Relaxed structures from a DFT study of O on As's site at the Ga core of the Frank partial of vacancy type in GaAs (F-43m)

They can include metastable forms and reference structures, such as a clean host or a free molecule. Learned potentials proposed many of the starting structures, and made any amorphous part.

The defect in the dipole's cell (As307Ga308O, charge +1), relaxed in r2SCAN:
616
Lattice="21.3215 -21.2769 -1.8854 20.0624 21.2769 1.9412 0 0 16.0337" pbc="T T T"
As 23.969 -11.871 0.047
Ga 26.289 -11.033 0.027
As 26.298 -8.571 0.033
Ga 28.545 -7.595 0.008
As 33.068 -7.456 0.032
Ga 7.866 -6.638 0.041
As 28.526 -5.177 0.024
Ga 24.04 -4.505 0.043
As 7.917 -4.17 0.03
Ga 30.56 -3.828 0.035
As 35.277 -3.737 0.046
Ga 10.282 -3.617 -0.034
Ga 3.352 -2.957 0.029
As 24.174 -2.054 0.045
Ga 29.542 -1.628 -0.007
Ga 26.444 -1.114 0.026
As 3.493 -0.472 0.04
As 37.699 -0.356 0.041
As 19.092 -18.345 0.077
Ga 21.484 -17.58 0.085
As 21.577 -15.117 0.065
Ga 23.937 -14.336 0.056
Ga 16.932 -14.106 0.063
As 16.993 -11.641 0.063
Ga 19.343 -10.947 0.059
Ga 12.429 -10.409 0.069
As 19.384 -8.495 0.06
As 12.446 -7.955 0.084
Ga 21.709 -7.74 0.051
Ga 14.814 -7.395 0.055
Ga 35.272 -6.265 0.052
As 21.734 -5.287 0.054
As 14.851 -4.963 0.059
Ga 17.197 -4.331 0.066
Ga 37.635 -2.854 0.052
As 17.255 -1.912 0.091
Ga 19.57 -1.175 0.072
Ga 12.708 -0.596 0.095
Ga 14.964 2.115 0.22
As 12.609 1.736 0.871
Ga 9.47 7.569 1.787
As 32.025 3.495 1.912
As 7.357 6.184 1.937
As 14.093 7.653 1.927
As 9.531 10.028 1.877
Ga 11.684 11.332 1.914
Ga 27.456 -14.289 2.033
As 27.471 -11.786 2.038
Ga 29.683 -10.62 2.014
As 29.76 -8.155 2.031
Ga 25.153 -7.761 2.038
Ga 31.89 -6.781 2.037
As 25.159 -5.306 2.044
Ga 27.414 -4.373 2.027
As 31.884 -4.266 2.036
As 4.506 -3.835 2.031
Ga 6.895 -3.165 2.032
Ga 34.048 -2.94 2.043
As 27.741 -1.937 2.041
Ga 23.013 -1.247 2.048
As 7.172 -0.652 2.022
As 34.048 -0.304 2.025
Ga 4.81 0.316 2.019
Ga 38.942 0.452 2.043
Ga 31.863 1.005 2.01
Ga 25.311 1.937 2.05
As 4.966 2.818 2.007
Ga 7.375 3.607 2.017
Ga 34.457 4.035 1.963
As 25.234 4.349 2.038
As 18.546 4.522 2.048
Ga 20.832 5.307 2.029
As 34.627 6.51 1.999
As 27.727 7.426 2.009
As 20.841 7.744 2
Ga 30.121 7.866 2.009
Ga 23.147 8.491 2.008
Ga 16.336 8.583 1.968
As 30.121 10.319 1.991
As 23.184 10.929 1.987
As 16.306 11.024 1.953
Ga 25.522 11.604 1.987
Ga 18.609 11.867 1.969
As 25.564 14.051 1.977
As 18.635 14.322 1.956
Ga 20.974 15.105 1.967
As 21.043 17.564 1.957
As 22.673 -18.409 2.093
Ga 17.903 -17.491 2.065
As 25.113 -15.147 2.063
As 18.048 -15.013 2.066
Ga 20.415 -14.278 2.068
As 20.475 -11.814 2.061
As 13.546 -11.334 2.065
Ga 22.813 -11.043 2.052
Ga 15.9 -10.715 2.069
As 22.843 -8.583 2.051
As 15.925 -8.266 2.071
As 8.961 -7.565 2.051
Ga 18.274 -7.621 2.065
Ga 11.312 -6.963 2.06
As 18.303 -5.185 2.07
As 11.328 -4.481 2.067
Ga 20.618 -4.451 2.059
Ga 13.738 -4.116 2.065
As 20.705 -2.014 2.062
As 13.713 -1.72 2.075
Ga 16.091 -1.078 2.082
As 23.001 1.182 2.051
As 16.264 1.314 2.096
Ga 18.53 2.092 2.068
Ga 13.998 5.26 2.132
Ga 27.442 5.099 2.386
As 11.573 4.745 2.54
As 12.752 1.498 3.388
As 10.849 6.882 3.663
Ga 12.897 8.276 3.91
As 12.89 10.709 3.925
As 15.147 14.247 3.944
As 17.5 17.598 3.946
As 19.962 20.875 3.944
Ga 26.272 -11.039 4.043
As 26.281 -8.578 4.045
As 12.452 -7.934 4.042
Ga 28.512 -7.579 4.027
As 33.072 -7.466 4.039
As 28.501 -5.179 4.037
Ga 30.56 -3.88 4.047
As 35.277 -3.738 4.044
Ga 3.353 -2.963 4.029
Ga 29.544 -1.703 3.991
Ga 26.367 -1.242 4.05
As 3.498 -0.478 3.998
As 37.695 -0.353 4.043
Ga 1.158 0.395 3.991
As 30.533 0.495 4.022
Ga 35.344 0.516 4.019
Ga 15.048 2.11 4.032
As 8.556 2.614 4.046
As 35.563 3.051 3.982
Ga 3.744 3.651 3.991
Ga 31.151 4.494 3.995
As 31.209 6.945 4.017
Ga 33.577 7.487 4.012
As 24.26 7.633 4.017
As 17.439 7.778 3.993
Ga 26.588 8.305 4.032
Ga 19.731 8.588 4.008
As 26.641 10.728 3.993
As 19.747 11.035 3.98
Ga 29.019 11.254 3.998
Ga 15.129 11.768 3.956
Ga 22.07 11.801 3.991
As 22.119 14.255 3.975
Ga 24.472 14.97 3.983
Ga 17.464 15.128 3.958
Ga 19.869 18.398 3.956
As 19.085 -18.343 4.076
Ga 21.479 -17.584 4.092
As 21.572 -15.12 4.075
Ga 23.931 -14.342 4.069
Ga 16.942 -14.105 4.072
As 23.957 -11.876 4.059
As 17 -11.641 4.069
Ga 19.347 -10.95 4.068
Ga 12.441 -10.386 4.055
As 19.382 -8.501 4.067
Ga 21.705 -7.756 4.059
Ga 14.818 -7.369 4.081
Ga 7.861 -6.633 4.058
Ga 35.273 -6.267 4.056
As 21.715 -5.311 4.062
As 14.844 -4.933 4.092
Ga 24.015 -4.547 4.052
Ga 17.196 -4.325 4.076
As 7.903 -4.162 4.061
Ga 37.633 -2.851 4.058
As 24.104 -2.113 4.06
As 17.255 -1.906 4.067
Ga 19.57 -1.169 4.058
Ga 12.713 -0.788 4.135
Ga 8.248 0.112 4.147
As 26.385 1.142 4.069
As 19.57 1.262 4.096
Ga 21.868 2.014 4.06
As 28.763 4.083 4.074
As 21.898 4.45 4.052
As 15.177 4.502 4.092
Ga 24.186 5.21 4.094
Ga 17.437 5.346 4.052
Ga 10.272 -3.641 4.174
Ga 11.033 3.091 4.256
As 10.356 -1.222 4.815
Ga 28.602 1.779 4.815
Ga 9.555 7.327 5.786
As 9.595 9.878 5.831
As 7.344 6.147 5.899
As 13.996 7.521 5.943
Ga 11.683 11.311 5.925
Ga 27.489 -14.312 6.046
As 27.484 -11.805 6.035
Ga 29.712 -10.669 5.957
As 29.771 -8.189 6.003
Ga 31.89 -6.789 6.038
Ga 27.41 -4.382 6.048
As 31.892 -4.275 6.048
As 4.471 -3.855 6.044
As 27.749 -1.952 6.046
As 34.124 -0.341 6.035
Ga 4.663 0.337 6.028
Ga 38.95 0.451 6.047
Ga 31.936 0.864 6.018
As 4.947 2.82 5.996
As 32.148 3.41 5.992
Ga 7.374 3.599 6.016
Ga 34.522 4.021 6.009
As 34.646 6.509 6.014
As 27.711 7.46 6.027
As 20.854 7.736 6.01
Ga 30.107 7.896 6.016
Ga 16.251 8.512 5.989
Ga 23.158 8.491 6.024
As 30.134 10.343 6.004
As 23.186 10.928 5.998
As 16.283 10.976 5.966
Ga 25.526 11.596 6.009
Ga 18.59 11.842 5.982
As 25.563 14.044 5.992
As 18.627 14.304 5.965
Ga 20.968 15.095 5.976
As 21.042 17.557 5.962
As 22.678 -18.406 6.104
Ga 17.932 -17.491 6.084
As 25.129 -15.149 6.071
As 18.055 -15.011 6.079
Ga 20.416 -14.277 6.079
As 20.475 -11.814 6.073
As 13.539 -11.312 6.071
Ga 22.81 -11.044 6.065
Ga 15.901 -10.727 6.073
As 22.84 -8.586 6.064
As 15.927 -8.284 6.073
Ga 25.148 -7.765 6.052
As 8.976 -7.569 6.059
Ga 18.271 -7.628 6.073
Ga 11.362 -7.088 6.074
As 25.153 -5.313 6.056
As 18.294 -5.194 6.077
As 11.415 -4.662 6.082
Ga 20.607 -4.463 6.067
Ga 13.751 -4.011 6.1
Ga 6.837 -3.167 6.063
Ga 34.07 -2.958 6.05
As 20.663 -2.028 6.072
As 13.862 -1.567 6.142
Ga 22.973 -1.266 6.063
Ga 16.212 -1.035 6.09
As 6.923 -0.637 6.082
As 22.941 1.163 6.065
As 16.065 1.367 6.138
Ga 25.215 1.907 6.064
Ga 18.396 2.106 6.087
As 25.332 4.338 6.051
As 18.509 4.532 6.08
Ga 13.909 5.072 6.082
Ga 27.652 5.065 6.054
Ga 20.802 5.296 6.064
As 12.115 3.431 6.392
As 10.387 -1.187 7.342
Ga 28.615 1.819 7.285
As 10.702 6.864 7.843
Ga 12.83 8.199 7.938
As 12.872 10.661 7.935
As 19.986 20.88 7.95
Ga 26.285 -11.043 8.045
As 26.29 -8.585 8.05
Ga 28.537 -7.619 8.025
As 33.069 -7.46 8.049
As 28.512 -5.21 8.041
As 7.917 -4.17 8.047
Ga 10.282 -3.617 7.984
Ga 3.352 -2.957 8.046
Ga 29.548 -1.708 8.032
Ga 26.366 -1.234 8.034
Ga 8.334 0.208 7.962
Ga 1.154 0.397 8.029
As 30.54 0.492 8.019
Ga 35.359 0.509 8.046
As 26.404 1.149 8.048
As 8.585 2.822 8.044
As 35.615 3.041 8.012
Ga 3.76 3.651 7.999
As 28.744 4.117 8.01
Ga 31.131 4.488 7.98
Ga 24.22 5.197 8.041
As 31.214 6.943 8.007
Ga 33.575 7.5 8.012
As 24.269 7.624 8.026
As 17.451 7.777 7.992
Ga 26.602 8.286 8.047
Ga 19.742 8.583 8.008
As 26.641 10.712 8.018
As 19.75 11.029 7.989
Ga 29.013 11.256 8.008
Ga 15.108 11.754 7.959
Ga 22.072 11.793 8.003
As 15.14 14.241 7.95
As 22.111 14.245 7.985
Ga 24.462 14.952 7.997
Ga 17.46 15.126 7.963
As 17.501 17.598 7.951
Ga 19.875 18.402 7.962
As 19.094 -18.344 8.097
Ga 21.484 -17.581 8.104
As 21.575 -15.118 8.084
Ga 23.934 -14.339 8.073
Ga 16.946 -14.1 8.083
As 23.965 -11.876 8.065
As 17.001 -11.636 8.08
Ga 19.347 -10.949 8.077
Ga 12.434 -10.397 8.087
As 19.38 -8.5 8.078
As 12.449 -7.945 8.102
Ga 21.702 -7.756 8.069
Ga 14.819 -7.388 8.073
Ga 7.866 -6.638 8.059
Ga 35.272 -6.268 8.067
As 21.71 -5.311 8.072
As 14.851 -4.958 8.077
Ga 24.01 -4.548 8.06
Ga 17.197 -4.329 8.085
Ga 30.559 -3.892 8.053
As 35.281 -3.74 8.062
Ga 37.638 -2.855 8.068
As 24.104 -2.113 8.061
As 17.251 -1.911 8.109
Ga 19.564 -1.175 8.091
Ga 12.71 -0.596 8.113
As 3.492 -0.472 8.056
As 37.707 -0.358 8.056
As 19.572 1.256 8.064
Ga 21.866 2.014 8.071
As 21.924 4.448 8.057
As 15.125 4.518 8.128
Ga 17.401 5.347 8.098
Ga 14.968 2.114 8.241
Ga 10.731 4.359 8.162
As 12.613 1.735 8.89
Ga 9.469 7.568 9.804
As 14.092 7.653 9.944
As 9.529 10.027 9.893
Ga 11.683 11.328 9.93
Ga 29.683 -10.625 10.033
As 29.758 -8.16 10.05
Ga 27.411 -4.392 10.045
As 4.506 -3.837 10.048
Ga 6.895 -3.165 10.049
As 27.73 -1.959 10.042
As 7.171 -0.652 10.038
As 34.067 -0.313 10.043
Ga 4.809 0.317 10.035
Ga 31.884 0.984 10.023
As 4.963 2.818 10.022
As 32.171 3.469 9.984
Ga 7.373 3.606 10.033
Ga 34.551 4.031 10.014
Ga 27.643 4.952 10.017
As 7.355 6.184 9.954
As 34.651 6.518 10.015
As 27.732 7.373 10.026
As 20.853 7.739 10.026
Ga 30.111 7.873 10.015
Ga 23.165 8.478 10.031
Ga 16.336 8.582 9.986
As 30.128 10.327 10.009
As 23.191 10.919 10.011
As 16.305 11.024 9.97
Ga 25.534 11.584 10.027
Ga 18.609 11.866 9.986
As 25.568 14.037 10.004
As 18.635 14.322 9.973
Ga 20.974 15.105 9.985
As 21.043 17.564 9.973
As 22.672 -18.408 10.113
Ga 17.926 -17.493 10.102
As 25.113 -15.148 10.081
As 18.052 -15.014 10.09
Ga 20.417 -14.279 10.09
Ga 27.455 -14.291 10.051
As 20.474 -11.816 10.082
As 27.47 -11.788 10.057
As 13.548 -11.334 10.079
Ga 22.812 -11.047 10.072
Ga 15.901 -10.716 10.084
As 22.839 -8.589 10.071
As 15.924 -8.266 10.088
Ga 25.15 -7.77 10.057
As 8.959 -7.566 10.069
Ga 18.272 -7.624 10.083
Ga 11.311 -6.965 10.078
Ga 31.892 -6.792 10.057
As 25.152 -5.319 10.06
As 18.299 -5.187 10.089
As 11.328 -4.482 10.086
Ga 20.612 -4.456 10.079
As 31.892 -4.28 10.055
Ga 13.738 -4.116 10.085
Ga 34.056 -2.945 10.058
As 20.694 -2.019 10.084
As 13.715 -1.721 10.095
Ga 22.999 -1.252 10.069
Ga 16.093 -1.078 10.104
Ga 38.946 0.452 10.06
As 22.997 1.177 10.072
As 16.269 1.314 10.119
Ga 25.301 1.951 10.061
Ga 18.535 2.092 10.093
As 25.312 4.358 10.054
As 18.562 4.522 10.08
Ga 20.855 5.301 10.075
Ga 13.999 5.26 10.15
As 11.574 4.745 10.556
As 12.753 1.498 11.407
As 10.848 6.882 11.679
Ga 12.895 8.277 11.926
As 12.888 10.71 11.943
Ga 28.512 -7.581 12.046
Ga 3.353 -2.961 12.044
Ga 29.536 -1.709 12.015
Ga 26.371 -1.232 12.048
As 3.498 -0.477 12.015
Ga 1.158 0.395 12.009
As 30.541 0.482 12.03
Ga 35.354 0.51 12.04
As 35.6 3.043 12.034
Ga 3.744 3.651 12.009
As 28.774 4.127 12.006
Ga 31.156 4.479 11.988
As 31.215 6.94 12.019
Ga 33.577 7.486 12.019
As 24.285 7.613 12.039
As 17.44 7.778 12.01
Ga 26.632 8.216 12.048
Ga 19.733 8.588 12.023
As 26.655 10.666 12.028
As 19.747 11.035 11.997
Ga 29.015 11.254 12.007
Ga 15.128 11.769 11.972
Ga 22.071 11.8 12.006
As 15.147 14.246 11.96
As 22.119 14.254 11.991
Ga 24.473 14.967 12.001
Ga 17.464 15.128 11.974
As 17.501 17.597 11.962
Ga 19.869 18.398 11.972
As 19.964 20.876 11.961
As 19.094 -18.346 12.109
Ga 21.486 -17.584 12.118
As 21.574 -15.121 12.097
Ga 23.932 -14.342 12.089
Ga 16.934 -14.11 12.093
As 23.958 -11.877 12.079
As 16.993 -11.647 12.086
Ga 19.342 -10.953 12.087
Ga 26.273 -11.04 12.062
Ga 12.438 -10.397 12.07
As 26.281 -8.579 12.065
As 19.379 -8.504 12.085
As 12.449 -7.943 12.06
Ga 21.703 -7.757 12.077
As 33.073 -7.467 12.062
Ga 14.814 -7.374 12.099
Ga 7.859 -6.634 12.073
Ga 35.274 -6.269 12.074
As 21.715 -5.311 12.08
As 28.5 -5.18 12.059
As 14.843 -4.937 12.111
Ga 24.016 -4.546 12.067
Ga 17.195 -4.327 12.096
As 7.902 -4.163 12.078
Ga 30.56 -3.884 12.056
As 35.281 -3.741 12.061
Ga 37.637 -2.853 12.076
As 24.109 -2.111 12.074
As 17.258 -1.907 12.089
Ga 19.573 -1.168 12.082
As 37.703 -0.356 12.062
As 26.393 1.15 12.08
As 19.582 1.264 12.121
Ga 21.882 2.018 12.083
Ga 15.049 2.11 12.05
As 8.555 2.614 12.062
As 15.178 4.503 12.11
As 21.972 4.451 12.087
Ga 24.294 5.186 12.107
Ga 17.439 5.346 12.072
Ga 10.271 -3.642 12.192
Ga 12.713 -0.788 12.153
Ga 8.247 0.112 12.163
Ga 11.031 3.091 12.271
Ga 28.626 1.836 12.718
As 10.356 -1.223 12.832
Ga 9.556 7.326 13.805
As 7.345 6.147 13.917
As 9.595 9.877 13.851
Ga 11.683 11.31 13.945
Ga 29.713 -10.665 13.976
As 29.773 -8.184 14.022
Ga 4.663 0.338 14.045
Ga 31.935 0.868 14.03
As 4.948 2.82 14.013
As 32.129 3.403 13.992
Ga 7.374 3.599 14.034
Ga 34.511 4.022 14.039
As 34.634 6.502 14.028
As 13.993 7.522 13.959
As 20.857 7.734 14.023
Ga 30.109 7.907 14.011
Ga 16.248 8.515 14.002
Ga 23.162 8.489 14.023
As 30.13 10.347 14.013
As 23.188 10.926 14.011
As 16.28 10.978 13.982
Ga 25.533 11.584 14.012
Ga 18.587 11.844 13.996
As 25.564 14.035 14.007
As 18.625 14.306 13.982
Ga 20.966 15.097 13.99
As 21.041 17.559 13.978
As 22.684 -18.407 14.125
Ga 17.92 -17.49 14.108
As 25.132 -15.148 14.089
As 18.05 -15.013 14.097
Ga 20.414 -14.277 14.097
Ga 27.491 -14.311 14.064
As 20.474 -11.813 14.091
As 27.486 -11.802 14.053
As 13.499 -11.37 14.086
Ga 22.81 -11.04 14.083
Ga 15.87 -10.76 14.09
As 22.842 -8.58 14.081
As 15.911 -8.309 14.09
Ga 25.15 -7.756 14.071
As 8.974 -7.573 14.075
Ga 18.259 -7.64 14.091
Ga 11.36 -7.092 14.09
Ga 31.889 -6.78 14.058
As 25.158 -5.302 14.072
As 18.294 -5.202 14.095
As 11.413 -4.665 14.099
Ga 20.609 -4.462 14.086
Ga 27.413 -4.366 14.067
As 31.886 -4.262 14.066
Ga 13.75 -4.013 14.117
As 4.469 -3.851 14.057
Ga 6.836 -3.166 14.079
Ga 34.069 -2.96 14.064
As 20.679 -2.026 14.093
As 27.754 -1.933 14.051
Ga 22.994 -1.259 14.085
Ga 16.212 -1.035 14.108
As 6.923 -0.637 14.099
As 34.119 -0.343 14.051
Ga 38.952 0.45 14.069
As 22.97 1.168 14.085
Ga 25.247 1.916 14.097
Ga 18.398 2.108 14.104
As 25.467 4.332 14.106
As 18.52 4.534 14.094
Ga 27.877 4.923 14.13
Ga 13.902 5.073 14.096
Ga 20.819 5.292 14.066
As 27.752 7.353 14.089
As 13.862 -1.569 14.16
As 16.067 1.368 14.156
As 12.111 3.43 14.406
Ga 28.705 2.092 15.172
As 10.386 -1.187 15.358
O 28.969 4.02 15.52
Ga 30.854 4.412 15.869
As 10.703 6.862 15.861
Ga 8.334 0.208 15.979
Ga 1.155 0.397 16.048
As 30.499 0.605 16.029
As 35.594 3.04 16.037
Ga 3.765 3.652 16.019
Ga 24.236 5.211 16.013
As 31.111 6.869 16.01
Ga 33.512 7.423 16.027
As 24.259 7.632 16.039
As 17.447 7.778 16.004
Ga 12.829 8.199 15.956
Ga 26.59 8.274 16.029
Ga 19.737 8.587 16.014
As 12.873 10.661 15.954
As 26.643 10.702 16.027
As 19.746 11.032 16.002
Ga 29.012 11.251 16.019
Ga 15.108 11.755 15.977
Ga 22.068 11.796 16.01
As 15.141 14.241 15.969
As 22.109 14.248 15.999
Ga 24.459 14.957 16.003
Ga 17.46 15.126 15.981
As 17.502 17.598 15.97
Ga 19.875 18.401 15.98
As 19.987 20.879 15.969
Ga 35.348 0.509 16.064
As 19.578 1.258 16.077
As 26.525 1.295 16.078
Ga 21.874 2.014 16.079
As 8.585 2.822 16.062
As 21.94 4.449 16.062
As 15.118 4.519 16.139
Ga 17.393 5.349 16.101
Ga 10.731 4.357 16.179
